Simulation summary

When the model's 4 Mo atoms bonded to seven Mo and two O in the electrode in a stack of amorphous SiO₂ sandwiched between Mo(110) electrodes with 1.8 additional O atoms/nm² is calculated with PBEsol on r²SCAN geometries (remark: atoms' shifts narrowly missed their lab check; one small model of the interface; the stack has a lower, rebuilt form), the average initial-state Mo 3d core-electron binding energy shift (ΔCEBE) from the mean line in the electrode interior is 0.27 eV, the lower end of the range of initial-state Mo 3d XPS shifts relative to the mean line within the electrode is 0.16 eV and the highest Mo 3d binding energy shift without final-state screening, with zero at the mean line in the electrode interior is 0.41 eV.

We ran PBEsol on r²SCAN geometries on the model's 2 Mo atoms bonded to six Mo and two O in the electrode in a stack of a-Al₂O₃ with Mo(110) top and bottom electrodes (remark: atoms' shifts narrowly missed their lab check; one small model of the interface; the stack has a lower, rebuilt form) and found that its average initial-state Mo 3d core-electron binding energy shift (ΔCEBE) from the mean line in the electrode interior is 0.22 eV, its lower end of the range of initial-state Mo 3d XPS shifts relative to the mean line within the electrode is 0.16 eV and its highest Mo 3d binding energy shift without final-state screening, with zero at the mean line in the electrode interior is 0.29 eV.